Simulation summary

compound  system  functional  remark  result
reaction step from MoO₂Cl₂* and BH₂* to MoO₂Cl* and BH₂Cl* on the Mo(321) facet  -  r2SCAN+rVV10//rev-vdW-DF2  this method puts whole depositions too far uphill  reaction energy with each species adsorbed separately 1.01 eV
dried a-SiO₂ with strained, exposed Si sites and 1.4 free OH/nm²  reaction MoOCl4 → MoOCl4* (with its Mo=O added across a bond of the surface's Si, which opens), slab cell with a surface area of 1.45 nm²  rev-vdW-DF2//r2SCAN+rVV10  not checked against measurements; one patch of a glass that a learned potential made; the slab has a lower form  ΔE, separated reactants → adsorbed products -1.38 eV
bare C54 TiSi₂(001) surface  reaction pyridine → C5H4N* + H* (by C-H scission), slab cell with a surface area of 1.57 nm²  r2SCAN+rVV10  not checked against measurements; other bonds change too; the slab has a lower form  ΔE, separated reactants → adsorbed products -1.63 eV
clean (110) facet of W  reaction MoCl5 → MoCl4* + Cl* at a full inhibitor layer of acetylacetone (enol) (bound by Hacac → C5H7O2* + ½ H2; 2.7 per nm²), slab cell with a surface area of 1.48 nm²  r2SCAN+rVV10  not checked against measurements; other bonds change too; the inhibitors move aside, over an unknown barrier  ΔE, separated reactants → adsorbed products -1.93 eV
decomposition step of surface-bound cyclic C(O)CCHCH₂CCHCHCH₂ to cyclic C(O)CCHCHCCHCHCH₂ plus adsorbed H on Rh(211)  -  rev-vdW-DF2  not checked against measurements  reaction energy with each species adsorbed separately -0.28 eV
the reaction SiClI* → SiI* + Cl* on Si-terminated NiSi2(111)  -  r2SCAN+rVV10//rev-vdW-DF2  not checked against measurements  reaction energy with each species adsorbed separately -0.43 eV
elementary step *CH₃CH₂CH₂ → *CH₃CH₂CH + *H on the Ni/Si-terminated (010) facet of NiSi in the cell setting with b < a < c  -  rev-vdW-DF2  not checked against measurements  reaction energy with each species adsorbed separately -0.08 eV
loss of one H atom from adsorbed CH₃OH to the Ru(10-11) surface, leaving CH₂OH* and H*  -  optB88-vdW//rev-vdW-DF2  not checked against measurements  reaction energy with each species adsorbed separately -0.29 eV